c-Si, Ag–H defect pair (Ag<sub>Si</sub>–H<sub>i</sub>), charge -1, spin 1/2, about Cs symmetry, nucleus: Si with 4 Si at 2.35 to 2.36 Å, 3.8 Å from the atom with the most spin, mean of 2 alike, the lower in axial coupling's size of 2 such by HSE (remark: not fully relaxed; the isotropic part lacks core polarization) → isotropic hyperfine interaction with the ²⁹Si nucleus -12.2 MHz, ²⁹Si dipolar hyperfine coupling T (A∥ = a<sub>iso</sub> + 2T) -2.00 MHz
4H-SiC, O–O defect pair (O<sub>i</sub>–O<sub>i</sub>), 4H polytype, charge +1, spin 1/2, about Cs symmetry, nucleus: Si with 2 O at 1.58 to 1.70 Å and 2 C at 1.78 Å, 2.61 Å from the atom with the most spin by PBEsol on HSE06 geometries (remark: this charge is never the stable one; the isotropic part lacks core polarization) → isotropic hyperfine interaction with the ²⁹Si nucleus -19.3 MHz, ²⁹Si dipolar hyperfine coupling T (A∥ = a<sub>iso</sub> + 2T) -5.97 MHz
β-Si<sub>3</sub>N<sub>4</sub>, Mn on the Si site, charge 0, spin 3/2, about Cs symmetry, nucleus: Si with 4 N at 1.73 to 1.75 Å, 3.1 Å from the atom with the most spin, mean of 2 alike by PBEsol on HSE06 geometries (remark: the isotropic part lacks core polarization) → isotropic hyperfine interaction with the ²⁹Si nucleus -9.96 MHz, ²⁹Si dipolar hyperfine coupling T (A∥ = a<sub>iso</sub> + 2T) -0.96 MHz